First-principles data

crystal  symmetry  method  result
ordered In0.25Ga0.75Te0.5Se0.5  P3m1  PET-OMat-S+D3(BJ) (machine-learned potential)  shear modulus (Hill average) 17.18 GPa; Young's modulus (Hill average) 43.03 GPa; elastic constant C11 73.17 GPa; elastic constant C12 22.67 GPa; elastic constant C13 12.07 GPa; elastic constant C33 37.64 GPa
HfSnTeSSe2  P1  PET-OMat-S (machine-learned potential)  volume 35.7 Å³/atom